Computed values

| formula | space group | case | functional | atomic volume [Å^3/atom] |
|---|---|---|---|---|
| Ni5Pd | R32 | - | PBEsol | 11.2 |
| In2Al3As5 | I-4m2 | at a pressure of 3 GPa | PET-MAD-S 1.6 (machine-learned potential) | 23.9 |